Task: estimate the transition-state theory on optB88-vdW//r²SCAN+rVV10 (no better than guessing on published processes) result for the initial uptake of HfCl4 after the inhibitor 1,2,4-triazole (100 Pa; a full layer wherever it stays) on clean W(110) compared with amorphous SiO2 with an OH density of 4.1 nm⁻² (precursor at 10 Pa) (remark: r2SCAN+rVV10 missed its lab check on sticking probabilities; first steps on ideal surfaces, not a film's selectivity; one patch of a glass that a learned potential made; the slab has a lower form; this approach missed its lab check on selectivity; uptake on W(110) may be too high).
Answer: log10 of the uptake rate ratio of W(110) to SiO2 at 150 °C 0.0 and log10 of the uptake rate ratio of W(110) to SiO2 at 250 °C -0.1